Simulation summary

| formula | symmetry | theory | remark | formation energy from the elements [eV/atom] |
|---|---|---|---|---|
| MnPtAs (manganese platinum arsenide) | P4_2/mmc | r2SCAN | doubtful | -0.4 |
| SrCa2Cr2O7 (strontium calcium chromium oxide) | Cmcm | PBE+U | - | -2.7 |
| GeSi9 | R3m | r2SCAN | doubtful: it includes the strain energy of another functional's geometry | 0.0 |
| MnFe2Pt2Pd7 intermetallic | Pmm2 | r2SCAN | doubtful: it includes the strain energy of another functional's geometry | -0.3 |
| NaTl-type LiCd | Fd-3m | PBE | - | -0.3 |
| Ge2SiN4 | R3m | PBEsol | doubtful: it includes the strain energy of another functional's geometry | -0.4 |
| TaBSi2 | P3m1 | r2SCAN | - | 0.1 |
| AgCuPt intermetallic | P3m1 | PET-OMat-S (machine-learned potential) | - | 0.0 |